DFT (PBE) run on HfZrSn2S8 (C222) (remark: doubtful: the cell and its end members may not have kept one structure) finished: energy of mixing from ZrSnS4 and HfSnS4 in the I-4m2 structure = 0.088 meV/atom